DFT results

compound	symmetry	case	method	remark	net spin magnetisation per cell [Bohr magnetons]	largest on-site spin moment [Bohr magnetons]
NbO6ScSr2	C2/m, No. 12	N-on-O substitution (5-fold site), on 1 of 24 sublattice sites	r²SCAN+D3(BJ)	-	1	0.664
wurtzite-stannite Ag2HgS4Sn	-	Bi-on-Sn substitution, on 1 of 4 sublattice sites	PBEsol	doubtful: the moment doesn't fit the electron count, so bands are partly filled on this k-mesh	0.878	0.126